Computed values

Ta₄CrCo₇ (space group Cm, monoclinic), near configuration by DFT-r2SCAN (remark: doubtful: the cells may be in different spin or electronic states, so their differences needn't come from the stated change) -> density of electronic states g(E) within roughly 0.4 eV on either side of the Fermi level 1.224 states/eV per atom
CsKIn₂I₄ (space group P2/m, monoclinic), neutral In-site vacancy (V_{In}) (site 2 of 2), 32-atom supercell, elemental reference states by DFT (LDA) -> formation energy 1.0 eV
K₂ScTlCl₆ (space group R3, rhombohedral), K-site Sr (Sr_{K}) (site 1 of 2), 1 out of 8 by r²SCAN+rVV10 -> energy of substitution -0.2 eV
LaGe5 (space group Immm), Sn substituting for Ge (10-fold site), 1 in 20 by DFT-r2SCAN -> energy of substitution -0.1 eV
Sn₂Si₃C₂Ge₃ (space group I4̄m2, tetragonal), Si-site Ga (Ga_{Si}) (next to 4 C), 1 out of 15 by r²SCAN+SOC -> density of electronic states g(E) within roughly 0.4 eV on either side of the Fermi level 0.088 states/eV per atom
Co2NiGa3 (space group P4/mmm) by PET-OMat-S (machine-learned potential) -> minimum optical phonon frequency ω_min at the Γ point (imaginary modes negative) 104.5 cm-1
Tl2MnSnCl6 (space group R-3), (11-20) surface, 14.8 Å film by DFT-PBEsol (remark: not the ground state) -> magnetic moment 0.5 Bohr magnetons per atom
Rh₅Cu (space group C2/m, monoclinic), (110) surface, t_film = 13.6 Å by DFT-HSE06 -> density of electronic states g(E) within roughly 0.2 eV on either side of the Fermi level 0.942 states/eV per atom
Sc₂ZnSnN₄ (space group Pm, monoclinic) by DFT-PBEsol -> theoretical widest DOS gap near the Fermi level E_F 0.810 eV, theoretical energy separation between the highest filled and lowest empty states 0.810 eV
CaCoMnGe2 (space group I-4m2), (100) surface, 5.9 Å film by GAM -> magnetic moment 0.8 Bohr magnetons per atom
Zr₂Ta₂AlC₃ (space group P3m1, trigonal), neutral antisite Al on the Ta sublattice (Al_{Ta}) (site 4 of 4), supercell of 48 atoms by r²SCAN+SOC -> density of electronic states g(E) within roughly 0.4 eV on either side of the Fermi level 0.348 states/eV per atom
Cd3Se2Te (space group Fdd2), (010) surface, 19.8 Å film by DFT-HSE06 -> E_vac − E_CBM 4.3 eV
rock salt MgSe, Mg-site Au (Au_{Mg}), 1 out of 16 by DFT-r2SCAN -> a 5.480 Å, mean dopant–neighbour distance over the 6 closest atoms 2.766 Å, ΔV/V (per-atom volumes) 0.462 %
PtNi2Si3 (space group R3m), (11-20) surface, 5.6 Å film by HSE12 -> theoretical bandgap 0.0 eV
Ga₂SnI₆ (space group R3, rhombohedral), two-dimensional (2D) nanosheet, 1 layer thick by GLLB-SC (remark: doubtful) -> electron effective mass 0.76 m0
LaRhPdIn2 (space group P4/nmm) by r²SCAN+rVV10 -> density of electronic states g(E) within roughly 0.2 eV on either side of the Fermi level 0.598 states/eV per atom
Pt5Ag6, (100) film, about 9 Å thick ({211} on the underlying cubic axes), with Ni for the outermost Pt by PBEsol+DMFT -> largest persistent d-electron local moment in the paramagnet 0.945 μ_B, highest instantaneous on-site magnetic moment of the d electrons 1.034 μ_B
SrFe₂P₂ (space group I4/mmm, tetragonal), (101) surface, t_film = 7.1 Å by DFT-PBEsol -> magnetic moment 0.3 Bohr magnetons per atom
CrSeBr (space group P3m1), sheet, 1 layer by DFT (LDA) (remark: doubtful) -> ionization energy 5.3 eV
Ag₃Al (space group P6̄m2, hexagonal), (112̄0) surface, t_film = 7.2 Å by DFT-r2SCAN -> surface energy 1.1 J/m2
SrInBi₂ (space group P4/mmm, tetragonal), neutral antisite Sr on the In sublattice (Sr_{In}), supercell of 32 atoms by r²SCAN+SOC -> density of electronic states g(E) within roughly 0.4 eV on either side of the Fermi level 0.420 states/eV per atom
Ni5O8 (space group C2/m), (100) surface, 4.5 Å film by DFT-r2SCAN (remark: not the ground state) -> E_vac − E_CBM 5.0 eV
Cu₂ZnSiSe₂Te₂ (space group Fmm2, orthorhombic) by PBEsol+U -> theoretical widest DOS gap near the Fermi level E_F 0.301 eV, theoretical energy separation between the highest filled and lowest empty states 0.301 eV
Rb2NiSb2 (space group Cmcm) by DFT-PBEsol (remark: doubtful: the gap is so narrow that the bands may be crossed or inverted) -> theoretical minimum direct band gap 0.114 eV
PtSe (space group P4₂/m, tetragonal) by DFT (LDA) (remark: doubtful: the gap is so narrow that the bands may be crossed or inverted) -> theoretical minimum direct band gap 0.149 eV
Ti₄C₃O (space group Cmmm, orthorhombic), neutral C-site vacancy (V_{C}) (site 2 of 2), supercell of 32 atoms by PBEsol+DMFT -> largest persistent d-electron local moment in the paramagnet 0.086 μ_B, highest instantaneous on-site magnetic moment of the d electrons 1.513 μ_B
In₂ZrCl₆ (space group C2/m, monoclinic) by DFT-PBEsol -> electron effective mass 0.88 m0
MgCdS₂ (space group Cm, monoclinic) by DFT (LDA) -> electron effective mass 0.19 m0
Ca₄CuAg₃Te₄F₄ (space group I4̄2m, tetragonal) by PET-MAD-S 1.6+D3(BJ) (machine-learned potential) -> volume per atom 20 A^3/atom
V3Cu2 (space group I4/mmm), Zn substituting for Cu, 1 in 10 by DFT-r2SCAN -> energy of substitution -0.1 eV
SrPb₂Br₆ (space group C2/m, monoclinic) by r²SCAN+rVV10 -> m_h* (harmonic average over directions) 1.840 m0
wolframite-type MgWO4 (space group P2/c), Si substituting for W, 1 in 4 by DFT-r2SCAN -> total spin moment per cell 2 μ_B, largest atomic spin magnetic moment 0.627 μ_B